Simulation summary

We ran r²SCAN ΔSCF on r²SCAN+rVV10 geometries on a Br atom (in Br2Hf; bonded to Hf; one of 2 alike) of the adsorbed product of the step O-H* + O-HfBr3* → (O)2HfBr2* + HBr (earlier: HfBr4 binds at O-H and loses Br as HBr) on amorphous SiO2 bearing 4.1 OH groups per square nanometer (adsorbate coverage of 0.69 per nm²) (remark: its lab check passed, but had no case like this; one small patch, and a learned potential made the glass; the surface is metastable, as it has a lower form; the product may have lower forms) and found that its core-level Br 3d5/2 binding energy (from the vacuum level of the adsorbate-free surface, calibrated to one measured line) is 75.54 eV. When the aqueous cleavage of the Si-C bond of SiF3-CH3 (a cluster model of a low-k organosilicate) by F⁻ (3 further explicit waters, etchant at 1 mol/L, associative path) is calculated with ωB97M-V/C-PCM//B3LYP-D4 (remark: this method missed its lab check), the Gibbs energy barrier at 25 °C (largest rise from the reactants or any minimum reached first, even off the path) is 124.0 kJ/mol and the log10 of the Eyring rate per bond in s⁻¹ (25 °C, 1 mol/L of etchant) is -8.9. When a F(O) center in monoclinic ZrO2 (P21/c, #14) (O site with CN = 3, q = +1, excl. free-carrier scattering, direction-averaged) is calculated with PBEsol (partly with r²SCAN force constants) + T-matrix and Boltzmann transport (remark: the same calculation in r2SCAN missed its lab check on dopants that give free carriers; the defect's scattering is probably a little low; the host's anharmonic force constants fit less well than usual), the threshold defect concentration (lowering the lattice thermal conductivity at 300 K by 10%) is 3.8e+20 cm⁻³. We ran transition-state theory on rev-vdW-DF2//r²SCAN+rVV10 on the reaction AsH3(g) + Cl* → AsH2* + HCl(g) (exchange with a surface group; the two bonds swap partners) at a surface Si atom on Cl-Si(111) surface (cell area 1.15 nm²) (remark: not checked against measurements) and found that its log10 of the rate of crossing the barrier in s⁻¹ (from the gas at 1 Torr, per free site, 400 °C) is -14.9, its log10 of the rate of crossing the barrier in s⁻¹ (from the gas at 1 Torr, per free site, 600 °C) is -11.0, its log10 of the rate of crossing the barrier in s⁻¹ (from the gas at 1 Torr, per free site, 800 °C) is -8.5 and its log10 of the rate of crossing the barrier in s⁻¹ (from the gas at 1 Torr, per free site, 1000 °C) is -6.7. When a Zn atom (neighbours O at 1.91, 1.95, 2.05 and 2.07 Å; nearest metal Ga at 3.08 Å; 4.02 Å from the defect) at interstitial H (charge 0; as H on metal; nearest metals Zn at 1.7 Å, Zn at 2.8 Å, Ga at 3.2 Å, Ga at 3.3 Å and Ga at 3.4 Å) in amorphous Ga-Zn oxide (Ga:Zn = 2:1) is calculated with HSE06 on r²SCAN geometries (remark: a learned potential made the glass; this form is never the stable one in HSE06), the net s spin on the atom (in its PAW sphere) is 0.000 electrons, the net p spin on the atom (in its PAW sphere) is 0.001 electrons and the net d spin on the atom (in its PAW sphere) is 0.005 electrons. When a pair of neutral C and Ge atoms in vacuum (lowest-energy electronic state found) is calculated with scalar-relativistic r²SCAN, the highest occupied orbital energy (1.5 Å apart) is -6.40 eV. We ran HSE06 on a B(i) center in 4H-SiC (4H polytype, charge 0, spin 1/2, about Cs symmetry, nucleus: Si with 4 C at 1.86 to 1.90 Å, 4.38 Å from the atom with the most spin, mean of 2 alike) (remark: this charge is never the stable one; rough, as it's sensitive to the k-mesh; the isotropic part lacks core polarization) and found that its isotropic ²⁹Si hyperfine coupling a is -12.6 MHz and its axial ²⁹Si hyperfine coupling b (A∥ = a + 2b) is -1.00 MHz. We ran r²SCAN+rVV10//rev-vdW-DF2 on cleavage of hydrogen from surface-bound CHCCHCO, with CCCHCO and H both staying adsorbed, on CoSi2(111) terminated by silicon (remark: not checked against measurements) and found that its reaction energy (each species adsorbed separately) is 0.76 eV. When a Se(O) center in InGaZnO4 (P2/m, #10) (Ga and Zn ordered in rows, charge +4, on the O site with 1 Ga at 1.94 Å and 3 In at 2.21 to 2.23 Å, atom: In with 5 O at 2.05 to 2.30 Å, 1 Se at 2.52 Å, 1 Zn at 2.97 Å and 1 Ga at 3.00 Å, 2.5 Å from the defect) is calculated with HSE06 ΔSCF on r²SCAN geometries (remark: such values missed their lab check, which had only other elements), the core-level In 3d binding-energy shift (relative to the same site in the perfect crystal) is 1.47 eV and the core-level In 3d binding-energy shift (relative to the mean over In's sites in the perfect crystal) is 1.44 eV. We ran ωB97X-D3(BJ) on gaseous SiH2I and found that its dipole moment is 0.90 D. We ran HSE06 on an N vacancy near the Si3N4/GaN interface, polar faces of GaN (interface 2: N-polar GaN(000-1) against Si3N4, site 6.0 Å into GaN with 4 Ga neighbours) (remark: one site in one model; this method missed its lab check) and found that its vertical level above valence band of GaN (charge +1 to 0) is 3.69 eV, its relaxation energy after the vertical transition (charge +1 to 0) is 0.61 eV, its vertical level above valence band of GaN (charge 0 to +1) is 2.25 eV, its relaxation energy after the vertical transition (charge 0 to +1) is 0.83 eV and its mass-weighted displacement ΔQ between the charge states (+1/0) is 3.3 amu^½ Å. We ran ωB97M-V without VV10//ωB97X-D3(BJ) on gaseous S2 (name: disulfur) and found that its dipole moment is 0.00 D. When the reaction FC6H4NH2 → FC6H4NH2* (which only swaps a proton with the surface) on amorphous HfO2 surface bearing 6.7 OH groups per nm² (surface cell area 1.19 nm²) is calculated with r²SCAN+rVV10 (remark: one patch of a glass that a learned potential made; the saddle may be that of another motion), the Bader charge of the reacting Hf atom at the transition state is 2.73 e, the Bader charge of the reacting O atom at the transition state is -1.23 e, the Bader charge of the reacting N atom at the transition state is -1.28 e and the Bader charge of the reacting H atom at the transition state is 0.61 e. When the gas-phase reaction GaMe2(NHMe) → GaHMe2 + HN=CH2 is calculated with ωB97M-V//PBE0-D3(BJ) (remark: not checked against measurements), the reaction enthalpy at 298 K is 154.4 kJ/mol, the Gibbs energy of reaction at 298 K and 1 bar is 108 kJ/mol, the Gibbs energy of reaction at 500 K and 1 bar is 76 kJ/mol and the Gibbs energy of reaction at 700 K and 1 bar is 45 kJ/mol. We ran PBEsol on a single tungsten adatom on Mo(110) whose surface layer is a quarter Sn (remark: the same calculation in r2SCAN+rVV10 missed its lab check on metal adatoms; the added element's arrangement is assumed) and found that its adsorption energy from the free atom (negative if bound) is -6.524 eV. We ran PW6B95-D3(BJ)//ωB97X-D3(BJ) on the homogeneous gas-phase reaction of the Mo(N(CH3)2)4 precursor with SiH4 (silylated product Mo(N(CH3)2)3(SiH3), byproduct HN(CH3)2) (remark: not checked against measurements; a ground state's spin is unsure) and found that its reaction enthalpy at 298 K is 55.6 kJ/mol. When an O atom (bonded to 3 In and 1 Ga; 3.51 Å from the defect) at interstitial H (charge +1; as a hydroxyl; nearest metals Ga at 2.5 Å, Ga at 2.6 Å, In at 2.7 Å, In at 2.8 Å and In at 2.9 Å) in amorphous In-Ga oxide (In:Ga = 2:1) is calculated with LAK on r²SCAN geometries (remark: such values missed their lab check; a learned potential made the glass), the quadrupole coupling C_Q of ¹⁷O is -3.12 MHz. When an In atom (bonded to 5 O; 3.64 Å from the defect) at interstitial H (charge -1; as H on metal; nearest metals In at 1.8 Å, Zn at 2.3 Å, In at 2.8 Å, Zn at 3.0 Å and Zn at 3.1 Å) in amorphous In-Ga-Zn oxide (In:Ga:Zn = 4:2:3) is calculated with LAK on r²SCAN geometries (remark: such values missed their lab check, which had only other elements; a learned potential made the glass; usually not the lowest form at this charge), the quadrupole coupling C_Q of ¹¹⁵In is 305 MHz. We ran rev-vdW-DF2 with HSE06 band edges on an As(Si) center in sinoite (Si2ON2) (using elemental reference phases for the atomic chemical potentials) (remark: not checked against measurements) and found that its formation energy with Fermi level in mid gap is 6.01 eV and its most stable charge with Fermi level in mid gap is 1 e. When a surface O atom (bonded to H and 2 Al, and to C of the adsorbate; donating 2 H bonds to O; 0.1 Å above the adsorbate-free surface's top heavy atom) beside intact adsorbed CF2 on hydroxylated α-Al2O3 (0001) facet with bridge-bonded OH at a surface concentration of 15.3/nm² (adsorbate coverage of 0.73 per nm²) is calculated with r²SCAN on r²SCAN+rVV10 geometries, the Bader charge of O (ground state) is -1.32 e and the Bader charge of O (with the core hole, counting its charge) is -0.85 e. When the formation of [Hf(O2)(OH)4(H2O)]²⁻ from [Hf(OH)6]²⁻ and H2O2 in aqueous solution with release of H2O (ligand, in any protonation state: peroxide) is calculated with LC-ωPBE-D3(BJ)/SMD//B3LYP-D4 with no outer waters (remark: not checked against measurements, and ωB97M-V/SMD's mean absolute error on binding constants is 8.1 log units), the log10 of the equilibrium constant at 25 °C is 2.0. When aqueous [MoO3(C2H3NO2)]²⁻ (distorted trigonal bipyramidal, singlet, ligand bound by 1 O on N and 1 carbonyl O; ligand, in any protonation state: acetohydroxamate) is calculated with ωB97M-V/SMD//B3LYP-D4 with no outer waters, the intrinsic atomic orbital charge on Mo is 1.80 e, the intrinsic atomic orbital charge on the acetohydroxamate ligand is -1.25 e and the mean intrinsic atomic orbital charge per oxo ligand is -0.85 e. When the reaction TiBr2* → TiBr* + Br* on Si-terminated TiSi(210) (axes b < c < a) is calculated with rev-vdW-DF2 (remark: the saddle has no imaginary mode on a rigid slab), the Ti-Br distance in the transition state (breaking bond) is 3.99 Å, the net Bader charge on the adsorbate in the transition state is -0.23 e and the zero-point correction to the forward barrier is -0.02 eV. We ran transition-state theory on PBE0-D3(BJ)//ωB97M-V on the gas-phase reaction La(OMe)3 + NH3 → La(NH2)(OMe)2 + MeOH (remark: not checked against measurements; the saddle lies below the separated products; the reactants first form a complex; the barrier from the reactants' complex may be much higher) and found that its log10 of the rate per molecule in s⁻¹ under 100 Pa of the co-reactant (200 °C) is -1.7, its log10 of the rate per molecule in s⁻¹ under 100 Pa of the co-reactant (300 °C) is 0.0 and its log10 of the rate per molecule in s⁻¹ under 100 Pa of the co-reactant (400 °C) is 1.2.